{"formula": "fluorinated rutile GeO2(110), with 5.6 terminal F and 5.6 bridging F per nm²", "case": "recoil ejection of GeF from the surface, kick along the outward normal to the group GeF as a whole with ligands that it shared with its neighbours, which has 4 Ge-O, 1 Ge-F and 1 F-Ge bonds to the surface and whose Ge lies 1.96 Å below the highest atom, 1.07 nm² cell at 0 K", "xc": "r2SCAN molecular dynamics", "remark": "not checked against measurements", "outward kinetic energy left to the GeF2 once it has escaped (estimated after a recoil of 18 eV) [eV]": 2.16, "outward kinetic energy left to the GeF2 once it has escaped (estimated after a recoil of 18.85 eV) [eV]": 4.21}